Calculated properties

According to DFT (LDA), Hg3ZnTe4 (Amm2, no. 38) has a lowest ω_opt(Γ) (< 0 if imaginary) of 16.33 cm^-1.
At the SevenNet-l3i5 (machine-learned potential) level, Sc3TiSn2N2 (P3m1, no. 156) shows a lowest ω_opt(Γ) (< 0 if imaginary) of 60.95 cm^-1.
At the DFT-r2SCAN level, Ca3Al2In4 (C2/m, no. 12) (remark: doubtful: this method may have relaxed the cell to another structure than the given one) shows a lowest ω_opt(Γ) (< 0 if imaginary) of 34.85 cm^-1.
At the DFT-r2SCAN level, Mn4Co3Pd (P4/mmm, no. 123) shows a lowest ω_opt(Γ) (< 0 if imaginary) of 99.32 cm^-1.
According to rev-vdW-DF2, NaHTe (P4/nmm, no. 129) has a lowest ω_opt(Γ) (< 0 if imaginary) of 22.67 cm^-1, an E_onset (α = 10 μm⁻¹) of 3.495 eV, an optical reflectance for 589 nm light of 17.04 %, a 589 nm refractive index of 2.399, an extinction coefficient k at 589 nm of 0.116 and a 193 nm refractive index of 1.158.
At the DFT-PBEsol level, CdZn4Se3Te2 (Cm) shows a lowest ω_opt(Γ) (< 0 if imaginary) of 35.43 cm^-1.
According to DFT-r2SCAN, silicon (C2/m, no. 12) has a lowest ω_opt(Γ) (< 0 if imaginary) of 99.46 cm^-1.
At the rVV10 level, C28H20N2O4 (C2/c, no. 15) (at 1.5 GPa) shows a lowest ω_opt(Γ) (< 0 if imaginary) of 38.10 cm^-1.